Crystal & Symmetry & Case & Theory & Remark & Result & lab value \\
\hline
Al5GaAs6 & #156 & neutral vacant Ga site, 48-atom supercell, referenced to the pure elements & PBEsol & doubtful: it includes the strain energy of another functional's geometry & formation energy 3.58 eV & - \\
Ga2InPAs2(100) surface & #44 & d_slab = 4.0 Å & PBEsol & - & ionization energy 5.25 eV & - \\
RuMnP2(010) surface & #26 & d_slab = 6.1 Å & PBE & - & surface energy 2.28 J/m² & - \\
Cu2AuAsSe4 & #111 & - & PBE & - & formation energy -0.06 eV per atom & - \\
NaCrSe2 & R-3m & (11-20) surface, 7.3 Å film & r2SCAN & - & largest spin moment on one atom 3.240 μB & - \\
ordered InSe0.5S0.5 & #164 & atomically thin sheet, 4 monolayers & GLLB-SC & - & computed band gap 1.69 eV & - \\
BeSiP2 & #160 & - & PBEsol & - & shear modulus (Hill average) 66.96 GPa; Young's modulus (Hill average) 162.4 GPa; elastic constant C11 195.7 GPa; elastic constant C12 55.13 GPa; elastic constant C13 38.83 GPa & - \\
Ga5InN6 & #146 & Ni-on-Ga substitution (site 3 of 3), 1/10 substitution & PBEsol & - & net spin moment of the cell 2.996 μB; largest spin moment on one atom 1.636 μB & - \\
silicon disulfide (SiS2) & #137 & atomically thin sheet, 2 monolayers & PBE+D3(BJ) & - & electron effective mass 0.27 electron masses & - \\
Si2CGe(110) surface & #31 & d_slab = 9.2 Å & PBE+D3(BJ) & doubtful: it includes the strain energy of another functional's geometry & surface energy 1.61 J/m² & - \\
MgZnO2 & R-3m & neutral Zn-on-Mg antisite, 28-atom cell, from the pure elements & PBEsol & - & formation energy 2.89 eV & - \\
ordered Ga0.75Al0.25As(11-20) surface & #156 & d_slab = 4.0 Å & r2SCAN & - & computed band gap 2.14 eV & Ga0.75Al0.25As (alloy, F-43m): band gap = 1.81 eV (film, 300 K, direct, reflectivity) \\
ordered In0.8Ga0.2As(11-20) surface & #160 & d_slab = 8.5 Å & PBE+D4 & - & computed band gap 0.96 eV & In0.8Ga0.2As (alloy, F-43m): band gap = 0.51 eV (film, 300 K, direct, epitaxial single crystal on (100) GaAs, n = 1e17 to 1e18 cm-3, electroreflectance) \\
WMoTe4 & - & sheet & PBE & doubtful: the average over energy may be far from the value at the Fermi level itself, and can even change the other way & density of states within about 0.4 eV of the Fermi level 0.253 states/eV per atom & - \\
ZrHf2S2Se4 & #8 & - & LDA & doubtful: it includes the strain energy of another functional's geometry & formation energy -1.45 eV per atom & - \\
orthorhombic NiTiSi(100) surface & - & d_slab = 12.2 Å & LDA & - & work function 4.79 eV & - \\